{"formula": "reaction CoO(Cp)* → Co(Cp)* + O* on Co(0001)", "xc": "rev-vdW-DF2", "remark": "this method missed its lab check; the barrier may be too low, as DFT didn't follow the whole path; the barrier may be far too high, as the path may not begin at the reactant's lowest pose", "activation energy from the adsorbed reactant [eV]": 0.75}
{"formula": "(30-31) symmetric tilt grain boundary about the [1-210] axis in hcp Ru", "xc": "r²SCAN", "remark": "a lower structure may exist", "min. Ru-Ru interatomic distance, d_min [Å]": 2.36}